Relaxed structures from a DFT study of a free-standing (111) film of 3 cation layers cut from polar orthorhombic (Pca21) HfO2; polar axis c, with 4 H2O taken up on each face and 1 × (H⁺ taken off on the positive face and H⁺ added on the negative face) per 45 Å² cell

They can include metastable forms, forms that only their symmetry keeps from distorting, and reference structures, such as a clean host or a free molecule. Many lattices were held, and may come from another functional. Learned potentials proposed many of the starting structures, and made any amorphous part.

A film (16 H, 12 Hf and 32 O atoms), relaxed in r2SCAN+rVV10:
60
Lattice="7.1084 0 0 3.5377 6.319 0 0 0 27.1" pbc="T T F"
H 2.932 5.082 6.991
H 4.857 1.735 7.14
O 3.389 4.361 7.437
H 2.308 3.304 7.51
H 5.819 4.862 7.533
O 5.674 1.805 7.649
H 7.816 3.168 7.555
H 5.856 2.819 7.721
O 1.526 2.679 7.769
H 0.633 0.477 7.897
O 6.354 4.218 8.008
O 0.991 0.148 8.731
O 8.67 5.704 8.936
O 3.649 2.549 9.282
Hf 3.409 4.7 9.518
Hf 5.222 1.267 9.814
Hf 1.839 1.747 9.83
O 6.906 2.476 9.943
Hf 7.146 4.581 9.913
O 3.314 0.273 10.459
O 8.992 3.738 10.611
O 5.103 4.525 10.661
O 10.01 6.318 10.972
O 4.64 1.978 11.778
O 1.62 1.463 11.863
O 7.19 4.617 12.127
Hf 3.45 0.457 12.596
Hf 5.323 3.691 12.592
Hf 7.1 0.237 12.839
Hf 8.753 3.369 12.82
O 3.356 4.435 12.88
O 6.89 2.278 13.337
O 5.392 5.739 13.509
O 5.149 0.089 13.66
O 2.839 2.005 13.976
O 5.141 3.419 14.699
O 8.083 4.031 14.744
O 7.24 0.357 15.137
Hf 6.898 2.433 15.442
Hf 5.143 5.285 15.607
Hf 8.86 5.731 15.687
Hf 3.516 2.299 15.841
O 3.252 0.113 15.913
O 3.307 4.363 16.156
O 5.315 1.439 16.314
O 1.519 2.236 16.69
O 6.214 3.885 16.925
H 1.381 1.475 17.277
H 6.97 4.33 17.362
O 8.483 5.18 17.734
O 4.683 6.071 17.778
H 8.973 4.374 17.942
H 4.821 2.842 18.108
H 3.956 5.522 18.104
O 3.874 2.637 18.224
H 5.454 6.047 18.41
H 7.613 5.858 18.649
H 3.826 1.759 18.661
O 3.358 0.093 19.182
H 6.997 6.183 20.109

A film (16 H, 12 Hf and 32 O atoms), relaxed in r2SCAN+rVV10:
60
Lattice="7.1084 0 0 3.5377 6.319 0 0 0 27.1" pbc="T T F"
H 2.878 5.045 6.996
H 4.804 1.7 7.147
O 3.336 4.324 7.441
H 2.257 3.266 7.513
H 5.775 4.828 7.536
H 7.765 3.129 7.56
O 5.621 1.769 7.655
H 5.805 2.782 7.726
O 8.584 2.639 7.771
H 0.585 0.437 7.9
O 6.304 4.181 8.013
O 0.942 0.109 8.734
O 8.618 5.669 8.942
O 3.597 2.513 9.287
Hf 3.358 4.663 9.522
Hf 5.17 1.232 9.821
Hf 1.788 1.709 9.833
O 6.856 2.439 9.947
Hf 7.094 4.546 9.919
O 3.263 0.237 10.467
O 8.941 3.702 10.614
O 5.052 4.487 10.667
O 9.961 6.281 10.975
O 4.591 1.942 11.785
O 1.566 1.425 11.865
O 7.139 4.582 12.134
Hf 3.399 0.422 12.608
Hf 5.27 3.658 12.6
Hf 7.051 0.202 12.842
Hf 8.703 3.331 12.817
O 3.303 4.402 12.884
O 6.839 2.244 13.346
O 5.336 5.704 13.513
O 5.103 0.058 13.669
O 2.79 1.977 13.969
O 5.085 3.393 14.714
O 8.055 3.992 14.744
O 7.189 0.312 15.149
Hf 6.858 2.4 15.448
Hf 5.089 5.248 15.626
Hf 8.821 5.685 15.683
Hf 3.461 2.261 15.84
O 3.202 0.085 15.861
O 3.249 4.329 16.223
O 5.274 1.411 16.308
O 1.469 2.194 16.679
O 6.218 3.864 16.917
H 1.371 1.453 17.3
H 6.963 4.289 17.39
O 8.342 5.389 17.792
O 4.821 6.055 17.833
H 4.755 2.385 18.122
H 8.006 6.25 18.071
O 3.797 2.247 18.202
H 5.704 5.926 18.2
H 4.188 5.508 18.395
H 3.448 3.076 18.62
H 9.348 4.954 18.603
O 3.1 4.628 19.18
H 2.914 4.805 20.104
